tetragonal WMoO₆ [P4mm, no. 99] by DFT-PBEsol → lowest optical-branch frequency at the BZ center (negative for an imaginary mode) -202.0 cm^-1